film of Fm-3m Au (111) on P4/mmm NbRu (101) | r²SCAN+rVV10 | separation work 3.31 J m⁻² | shortest interatomic distance across the interface 2.71 angstrom | contact potential difference 0.862 eV
monolayer PdS$_{2}$ stacked on monolayer MoSSe | r²SCAN+rVV10 | interlayer binding energy 16.8 meV Å⁻² | van der Waals gap 3.32 angstrom | interfacial dipole -0.00787 eV
P63/mmc Ti2AlN(0001) on F-43m ZnSe(111)A | r²SCAN+rVV10 | shortest interatomic distance across the interface 2.50 angstrom | interfacial dipole 1.58 eV
film of Fm-3m ZrN (100) on Pm-3m LaAlO$_{3}$ (110) | r²SCAN+rVV10 with HSE06 band edges (remark: this method failed a lab check: a barrier's change between two metals on one substrate) | n-type barrier height 0.230 eV | p-type barrier height 4.64 eV
amorphous SiO2/HfO2 with an oxide layer of 75% Y and 25% Be | r²SCAN (remark: a learned potential made the glass) | threshold voltage shift ΔV$_{th}$ -0.299 V | thickness gain 2.18 angstrom | (E − E$_{crystalline}$ oxide) per cation 0.053 eV
film of P6$_{3}$/mmc WB$_{2}$ (0001) on Fm-3m Cu (100), coincidence cell 2 | r²SCAN+rVV10 | separation work 4.47 J m⁻² | shortest interatomic distance across the interface 2.54 angstrom | contact potential difference 0.335 eV
film of Cmc2$_{1}$ Rb$_{2}$Se$_{3}$ (110) on Fd-3m Ge (111) | r²SCAN+rVV10 | separation work 0.664 J m⁻² | shortest interatomic distance across the interface 2.48 angstrom | interfacial dipole -1.62 eV
film of Fm-3m Ag (111) on P-3m1 BaMg$_{2}$Bi$_{2}$ (0001) | r²SCAN+rVV10 | shortest interatomic distance across the interface 2.80 angstrom | interfacial dipole 1.24 eV